[HSE] Ti₂Nb₂N₃ (C2/m) (remark: doubtful: it includes the strain energy of another functional's geometry): formation energy = -1.4 eV/atom
[GGA-PBEsol] Sn₃NO₄F₃ (R3): formation energy = -1.4 eV/atom
[PET-MAD-S 1.6 (machine-learned potential)] Li₄CuNI₂ (Immm): formation energy = -0.9 eV/atom
[optB88-vdW] TiMnRhGe (F4̄3m): formation energy = -0.6 eV/atom
[LDA] CuInTe2 (R3m): formation energy = -0.2 eV/atom [experimental value: CuInTe2 (I-42d): formation enthalpy -107.1 kJ/mol]
[r²SCAN] Ba₃In₂As₃P (C2): formation energy = -1.1 eV/atom
[LDA] InBr₂Cl (C2) (remark: doubtful: it includes the strain energy of another functional's geometry): formation energy = -1.2 eV/atom
[SevenNet-0 (machine-learned potential)] TiCu₂Al (F4̄3m): formation energy = -0.1 eV/atom
[r²SCAN] SrHSCl (P63mc) (remark: doubtful: it relaxed to a cell whose proportions differ from the given one's by over 8%): formation energy = -1.7 eV/atom
[r²SCAN] In₂Al₂PBi₃ (R3m): formation energy = -0.1 eV/atom
[HSE] Pd₂CuAl (I4/mmm): formation energy = -0.8 eV/atom
[MS0] CdAg₆Al (P6̄m2) (remark: doubtful: it includes the strain energy of another functional's geometry): formation energy = -0.1 eV/atom